Relaxed structures from a DFT study of Ga on Si's site next to interstitial F in SiC (P63mc)

They can include metastable forms and reference structures, such as a clean host or a free molecule. Learned potentials proposed many of the starting structures, and made any amorphous part.

A periodic cell (C80FGaSi79, charge -2), relaxed in r2SCAN:
161
Lattice="-6.1558 10.6621 0 7.6947 -2.6655 -10.0771 -12.3115 -5.3311 0" pbc="T T T"
Si 1.524 -2.636 -10.063
Si -1.519 2.638 -10.062
Si -7.717 2.652 -10.055
Ga -3.078 5.33 -10.068
C -6.157 -5.33 -8.191
C -3.079 -5.333 -8.198
C -7.695 -2.665 -8.191
C -4.615 -2.663 -8.193
C -1.535 -2.664 -8.194
C 1.541 -2.652 -8.169
C 4.614 -2.668 -8.193
C -9.237 -0.002 -8.19
C -6.157 0.001 -8.197
C -3.074 0.004 -8.193
C 0.003 0.003 -8.184
C 3.075 0.001 -8.195
C -10.777 2.662 -8.191
C -7.71 2.657 -8.17
C -4.617 2.663 -8.18
C -1.526 2.662 -8.168
C 1.538 2.666 -8.19
C -6.159 5.333 -8.18
C -0.002 5.331 -8.188
C -3.076 5.332 -8.064
Si -4.615 -6.222 -7.565
Si -6.155 -3.553 -7.554
Si -3.073 -3.556 -7.566
Si 0.006 -3.554 -7.557
Si -7.695 -0.883 -7.563
Si -4.616 -0.881 -7.565
Si -1.538 -0.887 -7.56
Si 4.61 -0.895 -7.567
Si -9.242 1.774 -7.55
Si -6.156 1.78 -7.558
Si -3.076 1.784 -7.557
Si 3.074 1.774 -7.564
Si -7.693 4.442 -7.558
Si 1.533 4.443 -7.559
Si -0.008 7.106 -7.56
Si 1.539 -0.887 -7.548
Si 0 1.777 -7.548
Si -4.611 4.447 -7.544
Si -1.546 4.446 -7.54
Si -3.08 7.1 -7.541
C -7.706 -6.224 -5.681
C -9.244 -3.559 -5.68
C -6.155 -3.552 -5.665
C -3.069 -3.558 -5.681
C -10.772 -0.889 -5.661
C -7.696 -0.878 -5.68
C -4.616 -0.876 -5.681
C -1.54 -0.888 -5.664
C 1.535 -0.885 -5.656
C -12.314 1.778 -5.66
C -9.239 1.775 -5.659
C -6.158 1.779 -5.666
C -3.077 1.784 -5.662
C -0.001 1.775 -5.654
C -10.766 4.438 -5.681
C -7.696 4.442 -5.666
C -6.151 7.107 -5.662
C -4.628 4.437 -5.644
C -1.528 4.439 -5.641
C -3.079 7.119 -5.643
Si -6.158 -5.349 -5.058
Si -7.711 -2.657 -5.056
Si -9.233 -5.33 -5.034
Si -4.598 -2.654 -5.046
Si -1.534 -2.67 -5.041
Si -12.309 0 -5.03
Si -9.231 0.001 -5.036
Si -6.155 0.003 -5.038
Si -3.079 0.007 -5.041
Si -0.002 -0.001 -5.032
Si -10.773 2.668 -5.036
Si -7.695 2.667 -5.039
Si -4.621 2.666 -5.033
Si -1.538 2.667 -5.031
Si 1.538 2.662 -5.036
Si -9.232 5.331 -5.038
Si -6.158 5.329 -5.033
Si -3.079 5.331 -5.041
Si -4.615 7.999 -5.031
Si -1.544 8 -5.033
C -9.236 -5.333 -3.151
C -7.774 -2.626 -3.221
C -4.536 -2.619 -3.207
C -6.156 0.009 -3.163
C -3.069 0.022 -3.161
C -7.693 2.666 -3.153
C -12.316 5.242 -3.221
C -9.224 5.326 -3.163
C -7.671 7.993 -3.161
C -10.792 -2.667 -3.149
C -12.309 0.003 -3.143
C -9.239 0.01 -3.149
C -0.003 -0.001 -3.145
C -13.857 2.65 -3.146
C -10.764 2.657 -3.149
C -4.618 2.664 -3.146
C -1.542 2.67 -3.145
C -6.155 5.331 -3.146
C -3.08 5.326 -3.148
C -4.612 7.995 -3.144
Si -10.768 -4.447 -2.518
Si -7.666 -4.427 -2.516
Si -12.318 -1.776 -2.517
Si -9.251 -1.77 -2.534
Si -6.165 -1.795 -2.509
Si -3.046 -1.759 -2.533
Si -13.855 0.883 -2.518
Si -10.767 0.892 -2.517
Si -7.686 0.888 -2.518
Si -4.622 0.881 -2.52
Si -1.54 0.895 -2.515
Si -12.311 3.535 -2.533
Si -15.386 3.559 -2.518
Si -9.228 3.561 -2.518
Si -6.157 3.553 -2.52
Si -3.083 3.552 -2.518
Si -10.791 6.219 -2.509
Si -7.701 6.218 -2.52
Si -4.617 6.218 -2.518
Si -6.149 8.88 -2.516
F -6.152 -3.552 -1.888
C -9.137 8.94 -0.671
C -10.784 -4.446 -0.622
C -12.318 -1.771 -0.624
C -9.26 -1.775 -0.631
C -6.252 -1.656 -0.621
C -13.854 0.881 -0.624
C -10.773 0.89 -0.623
C -7.703 0.914 -0.622
C -4.614 0.896 -0.624
C -1.534 0.908 -0.621
C -15.391 3.544 -0.621
C -12.319 3.53 -0.631
C -9.214 3.535 -0.622
C -6.154 3.555 -0.624
C -3.079 3.556 -0.623
C -10.715 6.075 -0.62
C -13.91 6.184 -0.579
C -7.685 6.219 -0.623
C -4.613 6.215 -0.623
C -6.136 8.881 -0.622
Si -13.85 -2.659 -0.001
Si -10.778 -2.665 -0.008
Si -7.702 -2.65 -0.002
Si -12.31 0.002 -0.003
Si -9.231 0 -0.009
Si -3.07 -0.006 -0.014
Si -0.006 -0.002 -0.005
Si -13.85 2.661 -0.008
Si -10.769 2.669 -0.008
Si -7.695 2.665 -0.001
Si -4.617 2.663 -0.006
Si -12.3 5.316 -0.002
Si -6.157 5.333 -0.004
Si -3.078 5.328 -0.001
Si -7.694 8.007 -0.012
Si -4.613 7.993 -0.002
